Within r²SCAN, a defect-free In-O bonding site near the interface of an a-SiO₂ film on a-InGaZnO₄ (model 2) (0.2 Å into the amorphous SiO2 from interface 2, total charge 0, reaction: In-O + H2O → In-OH + H-O) (remark: one path at one site in one model; the bonds that change differ from those named; the reactants have a lower arrangement; not checked against measurements) is found to have an EIS relative to neutral site + H₂O(g) of 0.03 eV. A Cl atom (in ClHf; bonded to Hf) of the adsorbed product of the step O-H* + (O)2HfCl2* → (O)3HfCl* + HCl (earlier: HfCl4 binds at O-H and loses Cl as HCl, then the grafted group loses Cl as HCl to another O-H) on amorphous SiO₂ surface with OH at an areal density of 4.1 nm⁻² (surface concentration Γ = 0.69 nm⁻²) was studied in PBEsol ΔSCF on r2SCAN+rVV10 geometries (remark: its lab check passed, but had no case like this; one small patch, and a learned potential made the glass; the surface is metastable, as it has a lower form; the product may have lower forms), where its Cl 2p3/2 XPS binding energy referred to the vacuum level of the surface before adsorption and calibrated to a single measured peak equals 205.24 eV. Hf₀.₅Zr₀.₅O₂ (polar orthorhombic, Pca2_1) co-doped with Al on 3.12% and Y on 3.12% of cation sites, with charge-compensating vacancies on 1.56% of the O sublattice (zero stress, single Hf₁₅Zr₁₅AlYO₆₃ SQS, homogeneous polarization switching via Pbcm, O ions crossing the cation planes) was studied in r2SCAN+rVV10, where its average relative displacement of anions and cations on polarization reversal equals 0.746 Å and its average dynamical charge per anion along the switching path equals -2.01 e. The reaction Ga* + 3 F* + Hhfac(g) → Ga vacancy + GaF2(hfac)(g) + HF(g) at a top Ga atom (originally bonded to 3 F and 2 O) on fluorinated β-Ga2O3(010), with 11.6 F per nm² (1.37 nm² cell) was studied in r2SCAN+rVV10 (remark: this method missed its lab check on which materials etch; the surface is metastable, as it has a lower form), where its overall reaction energy, normalised to the number of atoms removed equals 4.12 eV. Within r²SCAN, an In atom (bonded to 5 O; 2.67 Å from the defect) at interstitial H (charge -1; as a hydroxyl; nearest metals Zn at 2.4 Å, In at 2.7 Å, Zn at 2.8 Å, In at 2.9 Å and In at 2.9 Å) in low-density amorphous InGaZnO₄ (5.24 g/cm³) (remark: such values missed their lab check, which had only other elements; a learned potential made the glass; it may ionize in a larger cell; metals trap two of the electrons, and in HSE06 such forms are almost never as stable as charge +1) is found to have a C_Q(¹¹⁵In) of -122 MHz and a ηQ of 0.24. Within HSE06 at r2SCAN's lattice, C on O's site next to Ti on Hf's site in monoclinic HfO2 (space group P21/c) (charge +4, at a 3-fold site of O, C1 symmetry, local vibrational mode: the 3rd highest of 3) (remark: its lab check passed, but had no case like this; may lie within the host's longitudinal optical band) is found to have a mode frequency (harmonic) of 853 cm^-1. Within r²SCAN, an O atom (bonded to 1 In, 1 Ga and 1 Zn; 3.67 Å from the defect) at interstitial H (charge -1; as a hydroxyl; nearest metals Ga at 2.3 Å, Zn at 2.4 Å, Zn at 2.5 Å, Zn at 2.6 Å and Zn at 2.6 Å) in amorphous In-Ga-Zn oxide (In:Ga:Zn = 1:3:6) (remark: not checked against measurements; a learned potential made the glass; metals trap two of the electrons, and in HSE06 such forms are almost never as stable as charge +1; includes a lasting rearrangement of the glass; without the cell's charged background, about 0.2 eV higher per unit of positive charge; with the core hole its sign may differ) is found to have an O 1s binding energy shift in the initial-state approximation, relative to the O mean in the pristine film of -0.29 eV and an initial-state O 1s core-level shift (CLS) from the same atom's binding energy in the pristine structure of -0.38 eV. Within HSE06 on r2SCAN geometries, a Zn atom (bonded to 4 O at 1.90 to 2.11 Å) in In-Ga-Zn oxide (amorphous, 2:1:1 metal atomic ratio) (no defects, quench #7) (remark: such values missed their lab check; a learned potential made the glass) is found to have a ⁶⁷Zn NQCC (C_Q) of 30.8 MHz. the cyclo-CCH(O)CH₂CH₂CHCH adsorption structure on Ru(101̄1) was studied in rev-vdW-DF2, where its shortest adsorbate-to-substrate O–Ru bond distance equals 2.09 Å, its shortest adsorbate-to-substrate C–Ru bond distance equals 2.06 Å, its shortest adsorbate-to-substrate H–Ru bond distance equals 1.90 Å, its O–C bond distance in the adsorbate equals 1.45 Å, its longest intra-adsorbate C-C bond length equals 1.54 Å and its C–H bond distance in the adsorbate equals 1.15 Å. Fᵢ migration in rocksalt titanium carbide (space group Fm3̄m, no. 225) (path: the lowest for long-range travel) was studied in r²SCAN (remark: a rival form or path lies close; not checked against measurements), where its migration volume (positive if pressure raises the barrier) equals 3.1 Å^3, its lowest slope of migration energy vs. tensile biaxial strain in the (001) plane among hop orientations equals -243 meV/%, its strain derivative of the migration barrier for biaxial strain in the (001) plane (tensile positive), maximum over orientations equals 7 meV/%, its smallest signed change in migration barrier per unit tensile strain over all orientations, uniaxial stress along [100] equals -98 meV/% and its upper limit over orientations of the slope of hopping barrier versus tensile strain, uniaxial loading along [100] equals 103 meV/%. Within DD-RSH-CAM, a Rh_{In} center in zincblende indium phosphide (space group F4̄3m, no. 216) (remark: a charge may not be stable) is found to have a highest thermodynamically stable charge state of 2 e. Within binary-encounter-Bethe (BEB) theory on Hartree-Fock orbitals with an ωB97M-V threshold, gaseous dioxane (name: 1,4-dioxane) (remark: not checked against measurements) is found to have a total electron impact ionisation cross-section at 70 eV of 12.2 Å², a total electron impact ionisation cross-section at 100 eV of 12.3 Å², a total electron impact ionisation cross-section at 200 eV of 10.2 Å², a total electron impact ionisation cross-section at 500 eV of 6.19 Å² and a total electron impact ionisation cross-section at 1000 eV of 3.80 Å². Within TASK, half-Heusler SnAuMg (space group F4̄3m, no. 216) (remark: not checked against measurements) is found to have a ballistic conductance per unit area across the (001) plane of 0.625 ×10¹⁵ S/m², a ballistic conductance per unit area across the (110) plane of 0.613 ×10¹⁵ S/m², a ballistic conductance per unit area across the (111) plane of 0.635 ×10¹⁵ S/m² and a ballistic conductance per area, mean over all planes of 0.624 ×10¹⁵ S/m². Within r2SCAN + T-matrix and Boltzmann transport, a Si_{Ge} center in rutile germanium dioxide (uncharged defects at 1E20/cm3, mean over crystal directions) (remark: this method missed its lab check) is found to have a lattice thermal conductivity (T = 300 K, boundary mean free path Λb = 20 nm) of 14.3 W/m·K, a lattice thermal conductivity (T = 300 K, boundary mean free path Λb = 100 nm) of 26.0 W/m·K and a lattice thermal conductivity (T = 300 K, boundary mean free path Λb = 1000 nm) of 40.2 W/m·K. Si_ad on Os/Si-terminated OsSi(110) (CsCl prototype) (ideal truncation of the bulk crystal) was studied in r2SCAN + transition-state theory with r2SCAN vibrations (remark: this method missed its lab check on pure metals' adatoms; this ideal face wouldn't be stable in equilibrium; uses lower magnetic states in which it wasn't relaxed), where its log10 of the single-defect diffusivity transverse to [001] in cm² s⁻¹ at 300 °C equals -6.4. Within r2SCAN-D4//ωB97X-D3(BJ), the gas-phase dissociative electron attachment e⁻ + ReO2(NH2) → ReO2 + NH2⁻ (remark: not checked against measurements) is found to have a 0 K thermochemical limit for the reaction of 4.05 eV. Within LAK on r2SCAN geometries, an In atom (bonded to 6 O; 3.64 Å from the defect) at interstitial H (charge +1; as a hydroxyl; nearest metals Zn at 2.4 Å, Zn at 2.6 Å, In at 2.7 Å, In at 2.9 Å and Zn at 3.0 Å) in In-Ga-Zn oxide (amorphous, 5:1:6 metal atomic ratio) (remark: such values missed their lab check, which had only other elements; a learned potential made the glass) is found to have a C_Q(¹¹⁵In) of 130 MHz. Within PBEsol ΔSCF on r2SCAN+rVV10 geometries, a Ti atom (bonded to 3 O and 5 C) of gaseous (cyclopentadienyl)trimethoxotitanium (TiCp(OMe)3) (isolated molecule) (remark: less sure for a transition metal in a compound) is found to have a Ti 2p3/2 binding energy shift relative to Ti bonded to 4 Cl in gas-phase TiCl₄ of -2.67 eV. A Li_{Ta} center in tantalum disilicide (space group P6₂22, no. 180) (rich limits from the elemental reference phases or the onset of spontaneous vacancy formation, neglecting secondary compound phases) was studied in RPBE on r2SCAN geometries (remark: not checked against measurements), where its dissolution energy of Li from bulk Li (Ta-rich) equals 2.00 eV and its dissolution energy of Li from bulk Li (Si-rich) equals 0.67 eV. Within r2SCAN+rVV10//rev-vdW-DF2, the cyclo-CH(CH₂CH₃)CH₂CH₂CH₂CH₂CH₂ adsorption structure on Mo(321) (remark: the same calculation in rev-vdW-DF2 missed its lab check) is found to have a surface binding energy of the adsorbate, Eb (negative if bound) of -1.19 eV and a formation energy w.r.t. CH₄(g) + H₂(g) of 4.52 eV. Within r2SCAN+rVV10 + harmonic transition-state theory on rescaled r2SCAN geometries and vibrations, Pᵢ migration in iridium (space group Fm3̄m, no. 225) (p(PH₃) = p(H₂) = 1 bar, assuming a dilute solution and no compound formation) (remark: not checked against measurements; the small cell strains the interstitial, raising its energy; the small cell strains the saddle, raising its energy) is found to have a log₁₀ of the permeability Φ (atoms m⁻¹ s⁻¹) at 100 °C of -51.3, a log₁₀ of the permeability Φ (atoms m⁻¹ s⁻¹) at 400 °C of -18.2 and a log₁₀ of the permeability Φ (atoms m⁻¹ s⁻¹) at 800 °C of -2.8. An O atom (bonded to 3 In and 1 Zn; 3.07 Å from the defect) (the 2nd highest in coupling of 3 such) at interstitial H (charge -1; as a hydroxyl; nearest metals Zn at 2.3 Å, Zn at 2.5 Å, In at 2.6 Å, In at 2.6 Å and In at 2.9 Å) in In-Ga-Zn oxide (amorphous, 3:1:2 metal atomic ratio) was studied in r²SCAN (remark: such values missed their lab check; a learned potential made the glass; it may ionize in a larger cell; metals trap two of the electrons, and in HSE06 such forms are almost never as stable as charge +1), where its ¹⁷O QCC (C_Q) equals 2.16 MHz and its ηQ equals 0.84. gaseous WCl5(OMe2) (name: pentachloro(dimethyl ether)tungsten) was studied in ωB97M-V//ωB97X-D3(BJ), where its cation relaxation energy (E_relaxed − E_neutral geometry) equals -0.22 eV and its E(anion, optimized) − E(anion, neutral geometry) equals -0.27 eV. AlH(CH₃)Br(ads) → AlHBr(ads) + CH₃(ads) on Al₃Ti(110) with Al termination was studied in rev-vdW-DF2 (remark: this method puts whole depositions too far uphill), where its energy of reaction with all species adsorbed separately equals 0.45 eV.